DFT results

formula, space group, system, theory, change in net magnetic moment per vacancy [μ_B]
tetragonal hafnium zirconium nitride Hf2ZrN4, I-42d, V_N×, DFT-r2SCAN, 0.00
trigonal actinium hafnium nitride AcHf2N3, P-3m1, V_N×, DFT-r2SCAN, 0.00
tetragonal ordered Hg0.2Cd0.8Te, I-4, V_Hg×, r2SCAN+rVV10, 0.00
La3ScO6, R-3, neutral O vacancy, DFT-r2SCAN, 0.00